We ran DFT (r2SCAN) on B3NO9Si3 in P-6c2 and found that its heat of formation is -2.6 eV/atom. When GaAl2As3 (gallium aluminum arsenide) in Cc is calculated with hybrid DFT (HSE06), the heat of formation is -0.6 eV/atom. When Pd16B3 (palladium boride) in C2/c is calculated with DFT (r2SCAN), the heat of formation is -0.2 eV/atom. When La4Nb4W5O27 (lanthanum niobium tungsten oxide) in P-3c1 is calculated with DFT (r2SCAN), the heat of formation is -2.8 eV/atom. When intermetallic MgPt2Ga2 in P-3m1 is calculated with r2SCAN+rVV10, the heat of formation is -0.7 eV/atom. When Th3P4 (thorium(IV) phosphide) in I-43d is calculated with DFT (r2SCAN), the heat of formation is -1.6 eV/atom. Experimentally, Th3P4 (I-43d) has a formation enthalpy of -273 kcal/mol, or -1.691 eV/atom (single crystal, 298 K). We ran HSE06+D3 on chalcopyrite cadmium tin arsenide and found that its heat of formation is -0.1 eV/atom. In experiments on it, the formation enthalpy is -60.7 kJ/mol. When Ba5CsNb2O18Ta4 in Pmmm is calculated with DFT-PBEsol, the heat of formation is -2.9 eV/atom. When Ta5Nb3O12 (tantalum niobium oxide) in R3 is calculated with hybrid DFT (HSE06), the heat of formation is -2.5 eV/atom. When AlBe2CN in R3m is calculated with DFT (r2SCAN), the heat of formation is -0.7 eV/atom. When SbSc2Se in R-3m is calculated with DFT (r2SCAN), the heat of formation is -1.5 eV/atom. When ScZr2N3 in P-3m1 is calculated with DFT-PBEsol, the heat of formation is -2.0 eV/atom. We ran DFT (r2SCAN) on CuW2N3 in P-3m1 and found that its heat of formation is -0.3 eV/atom. We ran DFT (r2SCAN) on intermetallic FePtAl2 in P4/mmm (no spin) and found that its heat of formation is -0.6 eV/atom. We ran hybrid DFT (HSE06) on MgI2 (magnesium iodide) in P4_2/mnm and found that its heat of formation is -1.1 eV/atom. When MgI2 (P-3m1) is measured, the formation enthalpy is -87.5 kcal/mol (298 K). When intermetallic Zr2Mo in P-3m1 is calculated with r2SCAN+D4, the heat of formation is 0.1 eV/atom. When Hg2AuAlTe4 (mercury gold aluminum telluride) in I-42m is calculated with r2SCAN+rVV10, the heat of formation is -0.2 eV/atom. We ran vdW-DF3-opt2 on Ge3Nd2Se5Te5 in Pmn2_1 and found that its heat of formation is -0.7 eV/atom. When NaInSn3Ge2 (sodium indium tin germanide) in C2 is calculated with DFT (r2SCAN), the heat of formation is -0.1 eV/atom. We ran DFT (r2SCAN) on BaAl4SnTe8 (barium aluminum tin telluride) in C2 and found that its heat of formation is -0.7 eV/atom. When Na2O8P2RbSc in P-3m1 is calculated with DFT (r2SCAN), the heat of formation is -2.7 eV/atom. We ran DFT (r2SCAN) on PrNi2B2C in I4/mmm and found that its heat of formation is -0.5 eV/atom. When intermetallic LiPt2In2Sn in P6_3/mmc is calculated with DFT (r2SCAN), the heat of formation is -0.6 eV/atom. When intermetallic VRuRh5Ir in Immm is calculated with DFT (r2SCAN), the heat of formation is -0.2 eV/atom. When Na2PdSe2 (sodium palladium selenide) in Cmc2_1 is calculated with vdW-DF-cx, the heat of formation is -0.8 eV/atom. When NiInO3 (nickel indium oxide) in P6_3/mmc is calculated with DFT (r2SCAN), the heat of formation is -1.4 eV/atom. When As3Hf2KTe6Zr4 in C2/m is calculated with DFT (r2SCAN), the heat of formation is -1.2 eV/atom. When Mg30CdZnO32 (magnesium cadmium zinc oxide) in P4/mmm is calculated with hybrid DFT (HSE06), the heat of formation is -2.7 eV/atom. When Y4GaSe3 (yttrium gallium selenide) in I4/mmm is calculated with DFT (r2SCAN), the heat of formation is -1.8 eV/atom. We ran r2SCAN+rVV10 on CdTe4 in P42/m and found that its heat of formation is 0.0 eV/atom. When Ti3Pd2CdO (titanium palladium cadmium oxide) in Fd-3m is calculated with DFT (r2SCAN), the heat of formation is -1.1 eV/atom. We ran DFT (r2SCAN) on TiVO4 (titanium vanadium oxide) in Aem2 and found that its heat of formation is -2.9 eV/atom.